Simulation summary

r²SCAN+rVV10//rev-vdW-DF2 gives the reaction IrCl(CO)3* + B* → Ir(CO)3* + BCl* on Ir(111) precovered with 21.3 B per nm² (1.03 nm² cell) (remark: the same calculation in rev-vdW-DF2 missed its lab check on clean surfaces' barriers; the surface itself rearranges; an adsorbed state may be short-lived; the search may have missed a lower arrangement of the layer) an Ea relative to separately adsorbed reactants of 1.15 eV.
RPBE//rev-vdW-DF2 predicts that Cl abstraction from ZrCl4* by adsorbed Al(CH3CH(CH2)CH3)2, giving Al(CH3CH(CH2)CH3)2Cl* and ZrCl3*, on D023-structured ZrAl3(110) with Al termination (remark: further bonds break past the saddle) has an Ea relative to separately adsorbed reactants of 1.10 eV.